Computed values

| formula | symmetry | system | theory | remark | surface binding energy per adsorbed O atom with respect to ½ O2 (negative if favourable, not ZPE-corrected) [eV] |
|---|---|---|---|---|---|
| cubic W | Im-3m, #229 | unsupported (110) film with a thickness of 1.12 nm, made, slab of 5 atomic layers, ordered O adlayer (7 atoms/nm²) on the top surface | DFT (r2SCAN) | not checked against measurements | -4.32 |